First-principles data

compound & symmetry & system & method & result & measured \\
\hline
Mo1 O7 Sr1 W1 & P2$_{1}$/c & - & r2SCAN meta-GGA & formation energy per atom -2.54 eV per atom & - \\
potassium hydride (KH) & Cmcm & - & r2SCAN meta-GGA & density 1.59 g/cc; energy relative to competing phases 48 meV/atom; cohesive energy of the solid 1.84 eV per atom & KH (Fm-3m): density = 1470 kg/m³ (298 K), cohesive energy = 88 kcal/mol (atomization energy per formula unit) \\
Au8 S16 Sc7 Y1 & Pm & - & r2SCANh & calculated electronic band gap 2.40 eV & - \\
PtCu6 & R-3m & (10-10) surface & r2SCAN meta-GGA & work function 4.80 eV & - \\